At the DD-PBE0 on HSE06 geometries level, Au on Si's site next to interstitial Fe in diamond cubic Si (Fd-3m) (charge 0, spin 3/2, about Cs symmetry, nucleus: Si with 3 Si at 2.34 to 2.39 Å, 1 Au at 2.47 Å and 1 Fe at 2.57 Å, 2.57 Å from the atom with the most spin, mean of 2 alike) (remark: the isotropic part lacks core polarization) shows an A_iso(²⁹Si) of 7.74 MHz and an axial component b of the ²⁹Si hyperfine tensor (A∥ = a + 2b) of 2.72 MHz. At the r²SCAN on HSE06 geometries level, the gallium-vacancy pair (Ga_Al–V_N) in aluminum nitride (spin-1/2 center with charge -2, near-Cs symmetry) shows a spin population summed over all Al atoms of 0.66 electrons, a spin population summed over all Ga atoms of 0.05 electrons and a spin population summed over all N atoms of 0.29 electrons.